Computed values

[transition-state theory on rev-vdW-DF2//r2SCAN+rVV10] pristine TiN(100), bis(ethylcyclopentadienyl)ruthenium adsorbed on a full inhibitor layer of 1,2-ethanedithiol (bound by ethanedithiol → C2H5S2* + ½ H2; 3.4 per nm²), less one molecule per cell,, 1.78 nm² surface unit cell, gas-phase pressure of 10 Pa (remark: not checked against measurements; the reference layer relaxed to a lower form; with estimated vibrations): log10 of the fractional coverage of physisorbed or chemisorbed intact molecules in equilibrium with the gas at 250 °C, not counting reactions = -5.2
[transition-state theory on rev-vdW-DF2//r2SCAN+rVV10] amorphous HfO2 with 6.7 OH per nm², GaCl3 adsorbed on a full inhibitor layer of aniline (bound by aniline + OH* → C6H6N* + H2O; 4.2 per nm²), less one molecule per cell,, 1.19 nm² cell, gas at 10 Pa (remark: not checked against measurements; one patch of a glass that a learned potential made; with estimated vibrations): log10 of the fractional coverage of physisorbed or chemisorbed intact molecules in equilibrium with the gas at 250 °C, not counting reactions = -4.0
[transition-state theory on rev-vdW-DF2//r2SCAN+rVV10] bare ruthenium(0001), tetrakis(dimethylamido)hafnium adsorbed on a full inhibitor layer of pentanenitrile (bound by BuCN → C5H8N* + ½ H2; 2.5 per nm²), 1.57 nm² surface unit cell, gas-phase pressure of 10 Pa (remark: not checked against measurements; with estimated vibrations): log10 of the fractional coverage of physisorbed or chemisorbed intact molecules in equilibrium with the gas at 250 °C, not counting reactions = -9.5
[transition-state theory on optB88-vdW//r2SCAN+rVV10] amorphous SiO2 with 4.1 OH per nm², bis(ethylcyclopentadienyl)ruthenium adsorbed on a full inhibitor layer of (dimethylamino)dimethyl(octyl)silane (bound by SiMe2(nOct)(NMe2) + H* → SiC10H23* + C2H7N; 2.8 per nm²), less one molecule per cell,, 1.45 nm² cell, gas at 10 Pa (remark: not checked against measurements; a better pose may have been missed; one patch of a glass that a learned potential made; the reference layer relaxed to a lower form; the slab has a lower form; with estimated vibrations): log10 of the fractional coverage of physisorbed or chemisorbed intact molecules in equilibrium with the gas at 250 °C, not counting reactions = -3.6
[transition-state theory on r2SCAN+rVV10] bare Cu(110), HfCl4 adsorbed on a full inhibitor layer of (dimethylamino)trimethylsilane (bound by SiMe3(NMe2) → SiC5H14N* + ½ H2; 1.9 per nm²), less one molecule per cell,, 1.08 nm² cell, gas at 10 Pa (remark: not checked against measurements; the inhibitors move aside, over an unknown barrier; with estimated vibrations): log10 of the fractional coverage of physisorbed or chemisorbed intact molecules in equilibrium with the gas at 250 °C, not counting reactions = 0.0
[transition-state theory on r2SCAN+rVV10] bare tungsten(110), WF6 adsorbed on a full inhibitor layer of butanethiol (bound by BuSH → C4H9S* + ½ H2; 6.1 per nm²), 1.48 nm² surface unit cell, gas-phase pressure of 10 Pa (remark: not checked against measurements; the adsorbed precursor is ionized, so this holds only at about one per cell; with estimated vibrations): log10 of the fractional coverage of physisorbed or chemisorbed intact molecules in equilibrium with the gas at 400 °C, not counting reactions = -5.7